Q: What does ωB97M-V/SMD//B3LYP-D4 with no outer waters give for [Zn(H$_2$PO$_4$)(H$_2$O)$_5$]+ (solvent: water) (octahedral, singlet, ligand bound by 1 phosphoryl O, protonated at phosphoryl O ×2; ligand, in any protonation state: phosphate)?
A: The Wiberg bond order from Zn to the ligand's phosphoryl O is 0.14, the lowest Wiberg bond order from Zn to water is 0.10 and the highest Wiberg bond order from Zn to water is 0.11.